Computed values

Fe3B7O14 (Cc) by r2SCAN+U and HSE06 => largest thickness-shear coupling k² 0.3 %, maximum e_31,f 0.23 C m⁻², maximum piezoelectric energy-harvesting figure of merit (FOM) 0.85 GPa
PdCrSbO6 (No. 102) by r2SCAN+U and PBEsol+U => largest thickness-shear coupling k² 0.0 %, maximum e_31,f 0.06 C m⁻², maximum piezoelectric energy-harvesting figure of merit (FOM) 0.03 GPa
BaGa4Se7 (No. 7) by r2SCAN+rVV10 and r2SCAN => largest thickness-shear coupling k² 3.7 %, maximum e_31,f 0.45 C m⁻², maximum piezoelectric energy-harvesting figure of merit (FOM) 1.6 GPa
Cu2CdGeSe2S2 (No. 42) by r2SCAN => largest thickness-shear coupling k² 1.2 %, maximum e_31,f 0.18 C m⁻², maximum piezoelectric energy-harvesting figure of merit (FOM) 0.3 GPa
Mg2CdZn2S5 (No. 119) by r2SCAN => largest thickness-shear coupling k² 3.3 %, maximum e_31,f 0.29 C m⁻², maximum piezoelectric energy-harvesting figure of merit (FOM) 1.2 GPa
ordered Mg0.5Zn0.5Se (No. 156) by r2SCAN+rVV10 and r2SCAN => largest thickness-shear coupling k² 2.4 %, maximum e_31,f 0.27 C m⁻², maximum piezoelectric energy-harvesting figure of merit (FOM) 1.0 GPa
Sr3Ga3SbSi2O14 (P321) by r2SCAN => largest thickness-shear coupling k² 4.0 %, maximum e_31,f 0.61 C m⁻², maximum piezoelectric energy-harvesting figure of merit (FOM) 3.9 GPa
Ga2Te2Se (No. 9) by r2SCAN+rVV10 and r2SCAN => largest thickness-shear coupling k² 1.0 %, maximum e_31,f 0.09 C m⁻², maximum piezoelectric energy-harvesting figure of merit (FOM) 0.06 GPa